SnPtTeSSe2, neutral Se-on-Pt antisite in a sheet, 36-atom cell | r2SCAN meta-GGA (remark: doubtful) | electron affinity χ 4.43 eV
monoclinic ordered Zr$_{0.5}$Ti$_{0.5}$O$_{2}$(001) surface in P2/c, 10.2 Å thin film | HSE06 hybrid DFT | electron affinity χ 3.27 eV
rhombohedral Al$_{2}$O$_{3}$(11-20) surface in R3m, 6.0 Å thin film | HSE06@PBE | electron affinity χ 2.13 eV [lab value: Al2O3 (phase not stated): electron affinity 1.92 eV]
orthorhombic PAsO$_{4}$ in Pnma, 2D form, thickness 1 layer | DFT-LDA | electron affinity χ 4.71 eV
Mg2SSe in R3m, (11-20) surface, 8.3 Å film | GGA-PBE | electron affinity χ 3.34 eV
Hf2ZrS4Te2, sheet | GGA-PBEsol | electron affinity χ 5.12 eV
monoclinic ordered Sb$_{2}$Se$_{1.5}$Te$_{1.5}$(010) surface in C2/m, 4.2 Å thin film | rSCAN | electron affinity χ 3.70 eV
orthorhombic RbC$_{2}$N$_{3}$(010) surface in Pbcm, 9.8 Å thin film | HSE06@PBE | electron affinity χ 1.39 eV
CdHgTe2 in P3m1, (11-20) surface, 4.6 Å film | GGA-PBEsol | electron affinity χ 3.46 eV
tetragonal SrLaGaO$_{4}$(100) surface in I4mm, 3.8 Å thin film | LAK | electron affinity χ 1.55 eV
rhombohedral BiSbSe$_{2}$Te in R3m, 2D form, thickness 1 layer | r²SCAN+D3(BJ) | electron affinity χ 4.63 eV
Ga2AsI in Cm, sheet, 1 layer | DFT-LDA (remark: doubtful) | electron affinity χ 4.51 eV
rhombohedral In$_{5}$P$_{2}$AsSb$_{2}$(11-20) surface in R3m, 4.4 Å thin film | HSEsol | electron affinity χ 3.47 eV
TiO2-II in Pbcn, (100) surface, 4.5 Å film | PBE0 | electron affinity χ 3.91 eV [lab value: TiO2 (phase not stated): electron affinity 4.1 eV]
wurtzite LiCl(10-10) surface, 3.4 Å thin film | PBE+D3(BJ) | electron affinity χ 1.75 eV
In5N2As3 in R3m, (11-20) surface, 5.9 Å film | r2SCAN meta-GGA | electron affinity χ 4.52 eV
rhombohedral LaOF in R-3m, (0001) surface, 13.4 Å film | HSE06@PBE | electron affinity χ 0.80 eV
InP, film with its surfaces parallel to the (110) planes, t ≈ 8 Å, outermost P atoms replaced with As | GGA-PBEsol | electron affinity χ 3.85 eV
CaGaGeH in P3m1, (11-20) surface, 6.2 Å film | HSE06@PBE | electron affinity χ 3.42 eV
monoclinic Cu$_{2}$InAlO$_{4}$(010) surface in C2/m, 4.6 Å thin film | GGA-PBEsol | electron affinity χ 4.27 eV
trigonal ZrSn$_{3}$Se$_{8}$ in P-3m1, 2D form, thickness 1 layer | DFT-LDA | electron affinity χ 6.04 eV
AlBN2 in P3m1, (11-20) surface, 10.0 Å film | GGA-PBEsol | electron affinity χ 2.46 eV
rhombohedral Y$_{2}$ScAlN$_{4}$(11-20) surface in R3m, 8.1 Å thin film | GGA-PBEsol | electron affinity χ 2.56 eV
orthorhombic K$_{2}$Se$_{3}$(110) surface in Cmc2$_{1}$, 6.0 Å thin film | DFT-LDA | electron affinity χ 3.08 eV